PET-OMat-S (machine-learned potential) predicts that Pd2Al3Sn (space group Pn-3m) has a polycrystalline shear wave velocity of 1.264 km s⁻¹ and a Debye temperature (elastic) of 160.7 K. GGA-PBEsol predicts that InScY₂N₄ (space group #25) has a polycrystalline shear wave velocity of 4.144 km s⁻¹ and a Debye temperature (elastic) of 581.2 K. PET-MAD-S 1.6 (machine-learned potential) predicts that InLi₂RbBr₄Cl₂ (space group #2) has a polycrystalline shear wave velocity of 1.618 km s⁻¹ and a Debye temperature (elastic) of 170.9 K. SevenNet-l3i5 (machine-learned potential) predicts that Co₂Ru₂YLaB₄ (space group #21) has a polycrystalline shear wave velocity of 2.515 km s⁻¹ and a Debye temperature (elastic) of 350.5 K. AM05 predicts that PbTlKI₄ (space group #8) has a polycrystalline shear wave velocity of 1.084 km s⁻¹ and a Debye temperature (elastic) of 101.7 K. GGA-PBEsol predicts that NiCoScHf (space group #38) has a polycrystalline shear wave velocity of 2.013 km s⁻¹ and a Debye temperature (elastic) of 271.1 K. PET-OMat-S (machine-learned potential) gives Nb₆TiZr₂ (space group #69) a polycrystalline shear wave velocity of 1.555 km s⁻¹ and a Debye temperature (elastic) of 196.3 K. GGA-PBEsol gives Ba2ZnO3 (space group Pnma) a polycrystalline shear wave velocity of 2.451 km s⁻¹ and a Debye temperature (elastic) of 318.6 K. GGA-PBEsol gives AlZn₂AgS₂O₂ (space group #42) a polycrystalline shear wave velocity of 2.266 km s⁻¹ and a Debye temperature (elastic) of 304.6 K. GGA-PBEsol predicts that Mg2SiGeO6 (space group C2/m) has a polycrystalline shear wave velocity of 4.501 km s⁻¹ and a Debye temperature (elastic) of 727.7 K. PET-OMat-S (machine-learned potential) gives HgCd₃BeTe₅ (space group #1) a polycrystalline shear wave velocity of 1.669 km s⁻¹ and a Debye temperature (elastic) of 173.0 K. GGA-PBEsol gives FeCa₂O₃ (space group #71) a polycrystalline shear wave velocity of 4.150 km s⁻¹ and a Debye temperature (elastic) of 597.4 K.